Calculated properties

formula; space group; system; functional; remark; result
rock-salt PbSe; Fm-3m, no. 225; Ti-on-Pb substitution; DD-RSH-CAM; this charge state isn't settled; "nearest-neighbor Ti-Se distance (charge state +1) 2.62 angstrom; Ti off-site displacement, q = +1 0.00 angstrom"
reaction Zr(N(CH3)2)(Cp)* → Zr(Cp)* + N(CH3)2* on Al-terminated D023-ZrAl3(110); -; -; rev-vdW-DF2; the barrier may be too low, as DFT didn't follow the whole path; "length of the breaking Zr-N bond in the transition state 3.70 angstrom; imaginary frequency of the transition state (magnitude, rigid slab) 18 1/cm; net Bader charge of the adsorbate at the transition state -0.07 e; zero-point energy contribution to the forward activation barrier -0.04 eV"